First-principles data

Q: What does r²SCAN give for Cr₂Co₅Ir in #139 (remark: doubtful: the cell and its end members may not have kept one structure)?
A: The mixing energy relative to CrIr₃ and CrCo₃ in the Pm3̄m structure is -14.44 meV per atom.